Simulation summary

low-density amorphous InGaZnO$_{4}$ (5.24 g/cm³), O atom (bonded to 1 In, 1 Ga and 1 Zn; 3.03 Å from the defect) at interstitial H (charge -1; as H on metal; nearest metals In at 1.8 Å, Zn at 2.7 Å, Zn at 2.7 Å, Ga at 2.9 Å and Ga at 3.3 Å) by LAK on r2SCAN geometries (remark: such values missed their lab check; a learned potential made the glass; usually not the lowest form at this charge) -> ¹⁷O quadrupolar coupling constant C_Q 5.13 MHz